r2SCAN+rVV10 predicts that the reaction O-H* + Ta(NMe2)5 → O-Ta(NMe2)4* + HNMe2 (Ta(NMe2)5 = pentakis(dimethylamido)tantalum) at a full inhibitor layer of (dimethylamino)trimethylsilane (bound by SiMe3(NMe2) + H* → SiC3H9* + C2H7N; 2.8 per nm²) on amorphous SiO2 with 4.1 OH per nm² (1.45 nm² cell) (remark: one patch of a glass that a learned potential made; the slab has a lower form) has a q_Bader of the reacting O atom at the transition state of -1.58 e, a q_Bader of the reacting H atom at the transition state of 0.41 e, a q_Bader of the reacting Ta atom at the transition state of 2.65 e and a q_Bader of the reacting N atom at the transition state of -1.12 e.